DFT results

- zincblende cadmium(II) selenide(110) surface, 10.9 Å film: HSE06 calculated smallest direct gap 2.090 eV; vs experimental value: bulk CdSe (zincblende, F-43m): band gap 1.7 eV (300 K)